First-principles data

1. reaction Rh(EtCp)(cod)* + O* → Rh(EtCp)* + cyclo[CH(O)CH2CH2CHCHCH2CH2CH]* on Rh(211) precovered with 7.9 O per nm², 1.78 nm² cell, cod: 1,5-cyclooctadiene: harmonic transition-state theory on rev-vdW-DF2 (remark: this method missed its lab check on clean surfaces' barriers; the layer rearranges into a higher form than its reference, and a lower one may exist; the barrier may be too high, as the path starts above the reactants' lowest state; only an estimate, as no saddle converged; may be too fast, as any rise to the separated fragments isn't counted) lg(kf/s⁻¹) at 200 °C, site-normalised, unit coverages -9.6, lg(kf/s⁻¹) at 300 °C, site-normalised, unit coverages -5.4, lg(kf/s⁻¹) at 400 °C, site-normalised, unit coverages -2.5